At the TASK level, an N vacancy near the interface of SiO2 on Si3N4 (6.2 Å into the amorphous Si3N4 from interface 2, at a site bonded to 3 Si) (remark: one site in one model; the same calculation in HSE06 missed its lab check) shows a transition level above valence band of amorphous Si3N4 (0/-1) of 2.60 eV and a transition level above valence band of amorphous Si3N4 (-1/-3) of 2.81 eV.